Computed values

Compound, System, Theory, Remark, Centroid of the lowest Sc d-derived conduction-band level above the VBM [eV], "E_min(Sc d, CB) − E_VBM [eV]", "top of the lowest Sc d-state band in the conduction band, VBM-referenced [eV]", Fractional occupation of the lowest Sc d level in the CB [%], Share on Sc of the lowest Sc d level in the conduction band [%]
InAs (space group F-43m) doped with 2.8×10²⁰ cm⁻³ Sc occupying 1.56% of the In sublattice, "periodic array of neutral dopants, at the undoped r2SCAN+rVV10 lattice, no spin-orbit coupling", LAK on r2SCAN geometries, not checked against measurements, 2.02, 1.94, 2.11, 0.0, 58